KYGe4 (P-3m1) was studied in DFT (PBEsol), where its density equals 4.79 g/cc and its D(EF) equals 0.13 per eV per atom.
Bi2Be2O5 (C2/c) was studied in DFT (r2SCAN), where its density equals 8.15 g/cc, its energy relative to competing phases equals 100 meV/atom and its cohesion energy equals 4.87 eV/atom.
Tl4HgI4Br2 (P4/mnc) was studied in DFT (r2SCAN), where its density equals 6.90 g/cc, its energy relative to competing phases equals 8 meV/atom and its cohesion energy equals 2.23 eV/atom.
Within DFT (r2SCAN), MgPtSi (P213) is found to have a density of 7.39 g/cc, a cohesion energy of 4.66 eV/atom and a D(EF) of 0.309 per eV per atom.
InSe (C2/m) was studied in DFT (r2SCAN), where its density equals 5.64 g/cc, its energy relative to competing phases equals 31 meV/atom and its cohesion energy equals 3.11 eV/atom. As measured, InSe (phase not stated) has a density of 5.55 g/cm³.
Within DFT (r2SCAN), Pt2CuZn (Fm-3m) is found to have a density of 15.73 g/cc, an energy relative to competing phases of 0 meV/atom, a cohesion energy of 4.60 eV/atom and a D(EF) of 0.16 per eV per atom.
Within DFT (r2SCAN), SrAuAl (I41md) is found to have a density of 6.58 g/cc, an energy relative to competing phases of 38 meV/atom, a cohesion energy of 3.58 eV/atom and a D(EF) of 0.59 per eV per atom.
KMg2Cd2As3 (P-4m2) was studied in DFT (r2SCAN), where its density equals 4.30 g/cc, its energy relative to competing phases equals 20 meV/atom and its cohesion energy equals 2.45 eV/atom.
MnBr3 (R3) was studied in r2SCAN+rVV10, where its density equals 4.51 g/cc and its cohesion energy equals 2.90 eV/atom.
MgPb2H (P-3m1) was studied in DFT (r2SCAN), where its density equals 8.51 g/cc, its cohesion energy equals 2.44 eV/atom and its D(EF) equals 0.333 per eV per atom.
Within r2SCAN+rVV10, ZrIBr (P-6m2) is found to have a density of 5.92 g/cc, an energy relative to competing phases of 39 meV/atom and a cohesion energy of 4.21 eV/atom.
Within optB86b-vdW, Bi4Po3 (R-3m) is found to have a density of 9.63 g/cc, an energy relative to competing phases of -23 meV/atom and a D(EF) of 0.05 per eV per atom.
Cs3Ta3O6(BO3)2 (P31m) was studied in DFT (r2SCAN), where its density equals 6.86 g/cc and its cohesion energy equals 6.41 eV/atom.
Cr8Al3B6 (Cmmm) was studied in DFT (r2SCAN), where its density equals 5.48 g/cc, its energy relative to competing phases equals 12 meV/atom, its cohesion energy equals 4.82 eV/atom and its D(EF) equals 0.37 per eV per atom.
K4OBr2 (C2/m) was studied in r2SCAN+rVV10, where its density equals 2.64 g/cc and its cohesion energy equals 2.96 eV/atom.
Within DFT (r2SCAN), LaYSc (I4mm) is found to have a density of 4.71 g/cc and a D(EF) of 1.222 per eV per atom.